Computed values

Q: What does r2SCAN+SOC give for the (100) surface of MgPb2SSe2 (Imm2) (4.1 Å film) (remark: doubtful: it includes the strain energy of another functional's geometry)?
A: The surface energy is 0.26 J/m².